DFT results

formula, space group, case, theory, result
PbGaHf₄As₆, "I4̄2m, tetragonal", -, GGA-PBEsol, bulk elastic modulus 114 GPa
ErNaSe₂, "R3̄m, rhombohedral", -, r²SCAN, largest local magnetic moment (spin contribution) 2.963 μ_B
Ga₂Ag₂SeSTe₂, "C2, monoclinic", +0.5% biaxial strain in the (001) plane, mBJ, calculated direct band gap 1.479 eV
As₂SSe₂, "R3̄m, rhombohedral", +1.5% biaxial strain in the (0001) plane, r2SCAN+D3(BJ), relative change in the (0001) interplanar spacing -1.331 %